Simulation summary

Calculations on the C–P complex (C_Si–P_Si) in beta-silicon nitride (charge -3, C1 symmetry, atom: the defect's C, with 2 N, 1 P and 1 Si as neighbours) with r2SCAN meta-GGA (remark: the defect has a further local mode, which wasn't calculated; further local modes may be missing) yield an on-site force constant (stiffest axis, with all other atoms held) of 33.1 eV/Å², an on-site force constant (middle axis, with all other atoms held) of 26.9 eV/Å² and an on-site force constant (softest axis, with all other atoms held) of 20.6 eV/Å².
Calculations on interstitial H near the interface of pseudomorphic Al0.25Ga0.75N on GaN(0001) (2.7 Å into the GaN from interface 1, the Ga face, (0001), of GaN against Al0.25Ga0.75N, bonded to 1 N at charge +1, bonded to 3 Ga at charge -1, Fermi level at the VBM of GaN, against H2 molecules) with r2SCAN meta-GGA (remark: one site in one model; its depth differs with its charge; not checked against measurements) yield a formation energy (charge +1) of -0.11 eV.
Calculations on O vacancy in the vicinity of the a-InGaZnO₄/a-HfO₂ interface (5.6 Å into the amorphous HfO2 from interface 2, total charge +2, reaction: H in the O vacancy + H on a nearby anion → the vacancy + H2) with HISS + transition-state theory with a kT/h prefactor (remark: one path at one site in one model; the H2 is bound to the site; an end point may not be fully relaxed; may include a change elsewhere in the stack; more than one step, with one saddle converged; the reactants have a lower arrangement; not checked against measurements) yield a log10 of the zero-point-corrected forward rate per second (at 125 °C) of 11.0 and a log10 of the zero-point-corrected forward rate per second (at 400 °C) of 12.0.
Calculations on the reaction C₂H₅* → C₂H₄* + H* on CoAl(110) with non-spin-polarized r2SCAN+rVV10//rev-vdW-DF2 (remark: the same calculation in rev-vdW-DF2 missed its lab check; these minima needn't be the lowest) yield a forward barrier from the local minimum just before the transition state of 0.055 eV and a reverse barrier from the local minimum just after the transition state of 0.666 eV.
With LAK on r2SCAN geometries, we obtain for an O atom (bonded to 2 Ga and 1 Zn at 1.81 to 1.93 Å) in a-GaZnO (Ga:Zn = 2:1) (pristine structure from quench run 2) (remark: such values missed their lab check; a learned potential made the glass) a quadrupole coupling C_Q of ¹⁷O of 5.41 MHz.
Calculations on the reaction H2O(g) → OH* + H* (dissociative adsorption; OH goes to the In atom and H to the P atom) at two top atoms that surface each other across a trough (bare In and bare P) on bare InP(110) (simulation box cross-sectional area: 1.47 nm2) with transition-state theory on HSE06-D3(BJ)//r2SCAN+rVV10 (remark: r2SCAN+rVV10 missed its lab check on barriers) yield a log10 of the rate of crossing the barrier in s⁻¹ (from the gas at 1 Torr, per free site, 400 °C) of 2.6, a log10 of the rate of crossing the barrier in s⁻¹ (from the gas at 1 Torr, per free site, 550 °C) of 2.7, a log10 of the rate of crossing the barrier in s⁻¹ (from the gas at 1 Torr, per free site, 700 °C) of 2.7, a log10 of the rate constant of crossing the barrier in s⁻¹ (from the adsorbed state, 400 °C) of 6.6, a log10 of the rate constant of crossing the barrier in s⁻¹ (from the adsorbed state, 550 °C) of 7.7 and a log10 of the rate constant of crossing the barrier in s⁻¹ (from the adsorbed state, 700 °C) of 8.6.
With optB86b-vdW, we obtain for single-layer MoS₂ stacked on polar single-layer CuInP₂Se₆ (2×2/1×1 stacking, polar layer strained to match, polarization pointing toward MoS₂ on its Cu side) (remark: not checked against measurements) a conduction band offset (MoS2's edge minus the polar layer's) of 0.071 eV and a conduction band edge of MoS2 relative to the vacuum below the polar layer of -4.575 eV.
With DFT (PBEsol), we obtain for a two-dimensional NbOBr₂ monolayer with the NbOI₂-type lattice (-4% in-plane biaxial strain, relaxed starting from a polar phase) (remark: the same calculation in r2SCAN+rVV10 missed its lab check; it has no polar well) a polar displacement of the metals along the metal-oxygen chain axis of 0.000 Å.
Calculations on the 12 O atoms (those within 4 Å of the defect) at an O vacancy (charge +2; the missing O was bonded to 3 In; nearest metals In at 2.3 Å, In at 2.6 Å, In at 2.6 Å, Zn at 2.9 Å and In at 2.9 Å) in amorphous 5:1:3 indium-gallium-zinc oxide with r2SCAN meta-GGA (remark: not checked against measurements; a learned potential made the glass; without the cell's charged background, about 0.2 eV higher per unit of positive charge) yield a mean initial-state O 1s binding-energy shift (relative to the same atoms without the defect) of 0.25 eV.
Calculations on a shorted capacitor of polar (Pca21) Hf0.5Zr0.5O2 (001) between SrO-ended SrVO3(001) electrodes (8 cation planes thick, ordered alloy, cubic perovskite SrVO3 strained to fit the film, abrupt single-domain model, polarization counted from cubic fluorite) with r2SCAN+rVV10 (remark: not checked against measurements; the electrode is strained by up to 6.8%; sensitive to spin) yield an out-of-plane electric field in the film (negative if it opposes the polarization) of 2.0 MV/cm.
With ωB97M-V/SMD//B3LYP-D4, we obtain for the third intermediate in the aqueous cleavage of the Si-O bond of SiF3-OSi(OH)3 (a cluster model of SiO2) by water (helped by H2PO4⁻) (3 further explicit waters, etchant at 1 mol/L, associative path; at this point: adduct) a Si-O Wiberg bond order (bond to the leaving group) of 0.39, an intrinsic atomic orbital charge on the central Si of 2.03 e and an intrinsic atomic orbital charge on the leaving O of -0.87 e.
Calculations on Ta on Si's site in TaSi2 (P6222) with RPBE + dilute-defect thermodynamics (remark: not checked against measurements) yield an effective formation energy at low temperature (stoichiometric crystal) of 3.03 eV.